With r2SCAN+rVV10, we obtain for Bi2O2(SO4) in #15 a ρ of 7.80 g/cm^3, an energy relative to competing phases of -60 meV per atom and a cohesive energy of 4.36 eV/atom.